{"formula": "4H-SiC", "sg": "P6_3mc, no. 186", "case": "Ta_C, 4H phase, Ta displaced from the quasi-cubic C site on relaxation, +2 charge state with 1 unpaired spin", "xc": "HSE06", "remark": "from a small supercell, whose images affect the defect strongly", "distance r(Ta–C) to the nearest C (counting atoms neighbouring Ta or its initial position) [Å]": 2.29, "Ta–C stretching force constant for the nearest C among the neighbors of Ta and of its initial site [eV/Å²]": 8.6, "interatomic distance from Ta to each of its 2 nearest Si among the neighbours of Ta and of its original site [Å]": 2.33, "Ta–Si bond-stretching force constant k (2 closest Si among the neighbours of Ta and of its original site) [eV/Å²]": 17.4, "Ta–Si distance for the 3rd nearest Si atom among the neighbors of Ta and of its initial site [Å]": 2.36, "stretching constant k(Ta–Si) for the 3rd nearest Si among atoms neighboring Ta or its starting site [eV/Å²]": 12.8}